First-principles data

- wolframite InTaO4 [P2/c]: hybrid DFT (HSE06) theoretical band gap 5.27 eV
- MgPbO₂ [P4mm, tetragonal], isolated sheet, layer count 1: DFT (LDA) theoretical band gap 1.97 eV
- zinc-blende GaBi [F4̄3m, cubic], (110) surface plane, slab thickness = 11.2 Å: RPBE theoretical band gap 0.00 eV
- AlCu [P4/mmm, tetragonal], (101) surface plane, slab thickness = 10.7 Å: DFT (PBEsol) theoretical band gap 0.00 eV; vs measured: bulk AlCu (body-centered orthorhombic): band gap = 0 eV (metallic, no gap)